## Ge5SnN8 in Pm, +1% biaxial strain in the (100) plane, other dimensions held
HSE results
calculated lowest direct band-gap energy E_dir: 2.526 eV

## hexagonal SrNi2Ag3 in P6/mmm, hexagonal, under biaxial strain of -1% in the (0001) plane
GGA-PBEsol results
strain energy: 1.882 meV/atom
⟨σ_∥⟩ (tension positive): -1.709 GPa

## AgNbS3 in R3c, +1.2% uniaxial strain along [1-100]
GGA-PBEsol results
strain energy: 0.388 meV/atom
longitudinal stress in uniaxial tension (+) or compression (−): 0.686 GPa

## trigonal Ta2Nb2CN3 in P3m1, trigonal, under biaxial strain of +1% in the (0001) plane
GGA-PBEsol results
DOS within ~0.2 eV of E_F: 0.267 states/eV per atom